{"compound": "W4GeSi7", "space_group": "Pmm2", "method": "DFT-LDA", "energy of formation [eV per atom]": -0.38}
{"compound": "tetragonal CuTiHf", "space_group": "I4mm", "method": "WC", "density of states within about 0.2 eV of the Fermi level [states/eV per atom]": 0.612, "mean Fermi velocity [10⁵ m/s]": 3.393}
{"compound": "rhombohedral AgNaF₆", "space_group": "R-3", "method": "DFT (r2SCAN)", "remark": "doubtful: two programs disagree under PBEsol", "lattice constant a [Å]": 5.124}
{"compound": "orthorhombic Cd₃ZnSe₂Te₂", "space_group": "Amm2", "method": "PET-MAD-S 1.6 (machine-learned potential)", "energy of formation [eV per atom]": -0.66}
{"compound": "hexagonal RuWVC", "space_group": "P-6m2", "method": "hybrid DFT (HSE06)", "calculated band gap [eV]": 0.00}
{"compound": "tetragonal Nb₂ZrHfSi₂", "space_group": "I4mm", "method": "MS0", "remark": "doubtful: it includes the strain energy of another functional's geometry", "energy of formation [eV per atom]": -0.65}
{"compound": "PbCd3Se3Te", "space_group": "Pmm2", "system": "-1.5% biaxial strain in the (010) plane", "method": "B3LYP", "calculated band gap [eV]": 2.48}
{"compound": "In2SnTe4S", "space_group": "P1", "method": "DFT (PBEsol)", "energy of formation [eV per atom]": -0.18}
{"compound": "cubic AlAg₂", "space_group": "Fm-3m", "method": "hybrid DFT (HSE06)", "calculated band gap [eV]": 0.00}
{"compound": "W3Pt6CoCu2", "space_group": "Cmmm", "method": "HISS", "net moment [μB per atom]": 0.18}
{"compound": "TiZrNb2Si2", "space_group": "I4mm", "method": "DFT (r2SCAN)", "energy of formation [eV per atom]": -0.69}
{"compound": "Rb2TiBr6", "space_group": "I4/m", "system": "on the lattice of Rb2ZrBr6", "method": "GW (G0W0 from HSE06)", "calculated smallest direct gap [eV]": 4.081}
{"compound": "hexagonal CrP₂", "space_group": "P6₃/mmc", "method": "PBEsol+DMFT", "largest lasting moment of a d shell in the paramagnet [μB]": 0.067, "largest instantaneous moment of a d shell [μB]": 1.910}
{"compound": "monoclinic CuGe₂Sb₃", "space_group": "Cm", "method": "DFT-LDA", "density of states within about 0.4 eV of the Fermi level [states/eV per atom]": 0.204}
{"compound": "monoclinic ScCd₂NaSe₃S", "space_group": "Cm", "method": "r2SCAN+rVV10", "mean electron mass [electron masses]": 0.32}
{"compound": "hexagonal NbB₂", "system": "-1.6% biaxial strain parallel to (10-10)", "method": "hybrid DFT (HSE06)", "remark": "without LO-TO splitting", "top optical phonon [cm⁻¹]": 850}
{"compound": "orthorhombic CaB₂Se₄", "space_group": "Cccm", "method": "HISS+SOC", "volume [Å³ per atom]": 21.0}
{"compound": "rhombohedral ordered Ga₀.₇₅Al₀.₂₅N", "space_group": "R3m", "method": "GFN1-xTB (tight binding)", "remark": "without LO-TO splitting", "top optical phonon [cm⁻¹]": 527}
{"compound": "tetragonal AlRhIrSc", "space_group": "I-4m2", "method": "DFT (r2SCAN)", "density of states within about 0.4 eV of the Fermi level [states/eV per atom]": 0.201, "highest zone-centre vibration of the computed cell [cm⁻¹]": 349.6}
{"compound": "tetragonal ScLaSi", "space_group": "P4/nmm", "method": "LAK", "volume [Å³ per atom]": 26.3}
{"compound": "orthorhombic PtV₅", "space_group": "Cmmm", "method": "DFT (PBEsol)", "volume [Å³ per atom]": 13.2}
{"compound": "ZnMoO4", "space_group": "P2/c", "system": "-1.5% uniaxial strain along [001]", "method": "LC-ωPBE", "calculated smallest direct gap [eV]": 9.314, "energy relative to the unstrained cell [meV/atom]": 1.244, "uniaxial stress, positive in tension [GPa]": -2.489, "observed": "unstrained ZnMoO4 (wolframite, P2/c): band gap 3.22 eV"}
{"compound": "monoclinic AuAg₂TeSe₃Br", "space_group": "Cm", "method": "DFT (r2SCAN)", "density [g/cm³]": 6.323, "mean distance to the nearest neighbour [Å]": 2.582, "lattice constant a [Å]": 9.486, "lattice constant b [Å]": 8.113, "lattice constant c [Å]": 5.884, "β of the conventional cell [°]": 96.20}
{"compound": "tetragonal CdNaCsTe₂", "space_group": "I-4m2", "method": "PET-OMat-S (machine-learned potential)", "energy of formation [eV per atom]": -0.85}
{"compound": "CaAl2Si2-type Mg₂BaAs₂", "space_group": "P-3m1", "method": "GLLB-SC", "calculated smallest direct gap [eV]": 2.800}
{"compound": "SrAg2AlGe", "space_group": "Imm2", "method": "DFT (r2SCAN)", "volume [Å³ per atom]": 21.7}
{"compound": "orthorhombic GeNb₃C₃Sn", "space_group": "Pmm2", "system": "+0.5% biaxial strain parallel to (001)", "method": "r2SCAN+rVV10", "volume [Å³ per atom]": 16.8}
{"compound": "BaCoPtP2", "space_group": "I-4m2", "method": "DFT (r2SCAN)", "volume [Å³ per atom]": 19.7}
{"compound": "rhombohedral SnZnF₆", "space_group": "R-3", "method": "DFT-LDA", "energy of formation [eV per atom]": -2.37}
{"compound": "tetragonal TlAlK₂Te₄", "space_group": "I-42m", "method": "BEEF-vdW", "mean electron mass [electron masses]": 0.37}
{"compound": "tetragonal ZnPt₂Y₃", "space_group": "P4/mmm", "system": "with the lattice vectors of Y₃Co₂Zn", "method": "MACE-MPA-0 (machine-learned potential)", "lowest optical phonon at the zone centre (negative if imaginary) [cm⁻¹]": 59.21}
{"compound": "monoclinic SnCaBa₂Se₃S", "space_group": "Pm", "method": "hybrid DFT (HSE06)", "calculated band gap [eV]": 2.22}